optPBE-vdW run on La16Sb4Se11S [Fmm2, No. 42] finished: density of states within about 0.4 eV of the Fermi level = 0.640 states/eV per atom
MS0 run on WAl5 [P6322, No. 182], Re at the W position, 1-in-6 replacement finished: density of states within about 0.4 eV of the Fermi level = 0.195 states/eV per atom
r2SCAN+SOC run on LaIrSbO [P4/nmm, No. 129] finished: density of states within about 0.4 eV of the Fermi level = 0.340 states/eV per atom
HSE12 run on ordered Sr0.125Ca0.875 [Fm-3m, No. 225], Zr at the Sr position, 1-in-4 replacement finished: density of states within about 0.4 eV of the Fermi level = 0.893 states/eV per atom
DFT (r2SCAN) run on HfFeRhIn [F-43m, No. 216], Pb at the In position, 1-in-8 replacement finished: density of states within about 0.4 eV of the Fermi level = 0.556 states/eV per atom, spin polarisation near the Fermi level = -7.25 %, net spin moment of the cell = 18.45 μB, largest spin moment on one atom = 2.540 μB
hybrid DFT (HSE06) run on Ti8Al2CN5 [P-3m1], O substituting for N (site 3 of 3), 5% O finished: density of states within about 0.4 eV of the Fermi level = 0.230 states/eV per atom
DFT (PBEsol) run on Ti2GaC MAX phase, vanadium at the Ga position, doped with 25% vanadium finished: density of states within about 0.4 eV of the Fermi level = 0.557 states/eV per atom
DFT (PBEsol) run on C11b Ti2Pd, Ge at the Ti position, 1-in-18 replacement finished: density of states within about 0.4 eV of the Fermi level = 0.802 states/eV per atom
DFT (PBEsol) run on Mn2FeSi [I4/mmm, No. 139], Bi at the Si position, 1-in-8 replacement (remark: doubtful) finished: density of states within about 0.4 eV of the Fermi level = 0.897 states/eV per atom, spin polarisation near the Fermi level = 70.93 %, net spin moment of the cell = 17.08 μB, largest spin moment on one atom = 2.719 μB
DFT (r2SCAN) run on Mg3Ag4Al [R-3m], Zn substituting for Al, 1 in 4 finished: density of states within about 0.4 eV of the Fermi level = 0.258 states/eV per atom
DFT (r2SCAN) run on Ca2IrPt3Al4 [P-4m2, No. 115], neutral Ne interstitial defect, 30-atom simulation cell finished: density of states within about 0.4 eV of the Fermi level = 0.377 states/eV per atom
optB86b-vdW run on Ru5AuGa6 [Immm, No. 71] finished: density of states within about 0.4 eV of the Fermi level = 0.497 states/eV per atom